{"formula": "second intermediate species formed as HF splits the aluminum–antimony bond of Al(OH)2(H2O)-SbH2 (a cluster mimicking AlSb) in aqueous solution", "case": "3 further explicit waters, etchant at 1 mol/L, a path on which the metal first binds the new group; at this point: with the bond broken and a new group other than water on the metal", "xc": "ωB97M-V/SMD//B3LYP-D4", "WBI(Al–F, new bond)": 0.48}